{"formula": "amorphous InGaZnO₄ quenched at 270 K/ps", "case": "O atom (bonded to 2 Ga and 1 Zn at 1.89 to 2.03 Å), quenched sample no. 7, free of defects", "xc": "LAK on r2SCAN geometries", "remark": "such values missed their lab check; a learned potential made the glass; the sign means little, as η is near 1", "nuclear quadrupole coupling constant C_Q of ¹⁷O [MHz]": 4.76}